First-principles data

- Sb-doped monoclinic ZrO2 (P21/c) with Sb on 18.8% of cation sites and charge-compensating vacancies on 4.69% of O sites, fully relaxed, single Zr26Sb6O61 SQS: r²SCAN+rVV10 effective coordination number of Sb 4.0, mean bond length of Sb 2.086 Å, effective coordination number of Zr 6.5, mean bond length of Zr 2.136 Å, effective coordination number of O 3.2, mean bond length of O 2.133 Å